DFT results

crystal  symmetry  case  theory  result
Be2Hf  No. 191  +0.75% uniaxial strain parallel to [11-20]  DFT (PBEsol)  mean density of states in a window of roughly ±0.2 eV centred on EF 0.547 states/eV per atom; mean Fermi velocity ⟨vF⟩ 4.823 10⁵ m/s; E_strained − E_unstrained 0.482 meV/atom; stress along the uniaxial loading direction (positive for tension) 1.708 GPa
Ca2MgNi4Sn3  P-4m2  -  DFT (r2SCAN)  mean density of states in a window of roughly ±0.2 eV centred on EF 0.615 states/eV per atom
NbNi2Al  P4/mmm  on the lattice of NbPd2Al  LDA (VWN)+SOC  mean density of states in a window of roughly ±0.2 eV centred on EF 0.867 states/eV per atom; mean Fermi velocity ⟨vF⟩ 3.645 10⁵ m/s
Al2C2NbZr3  No. 156  (0001) biaxial strain, ε = -1%  WC  mean density of states in a window of roughly ±0.2 eV centred on EF 0.364 states/eV per atom; E_strained − E_unstrained 2.853 meV/atom; mean biaxial stress (tension positive) -3.035 GPa
PtTi3  No. 221  -  DFT (r2SCAN)  mean density of states in a window of roughly ±0.2 eV centred on EF 1.384 states/eV per atom; mean Fermi velocity ⟨vF⟩ 2.204 10⁵ m/s
NaS8  No. 8  at a pressure of 1.5 GPa  DFT (r2SCAN)  mean density of states in a window of roughly ±0.2 eV centred on EF 0.232 states/eV per atom
CdMoN2  P63mc  -  DFT (r2SCAN)  mean density of states in a window of roughly ±0.2 eV centred on EF 0.143 states/eV per atom
Ge4Ni2Pt  No. 166  (0001)-plane biaxial strain: +2.4%, cell clamped out of plane  DFT (LDA)  mean density of states in a window of roughly ±0.2 eV centred on EF 0.348 states/eV per atom; E_strained − E_unstrained 17.17 meV/atom; mean biaxial stress (tension positive) 7.281 GPa